First-principles data

Q: What does PBEsol give for the Ge_As defect in tetragonal As1 Mg1 Na1 O4 (#82) (substitution level 1/5)?
A: The net spin moment of the cell is 1 μB and the largest spin moment on one atom is 0.205 μB.

Task: estimate the HSE06 result for monoclinic Al1 Ga3 Pt2 Sc2 (#8) (remark: doubtful: it includes the strain energy of another functional's geometry).
Answer: formation energy -1.05 eV per atom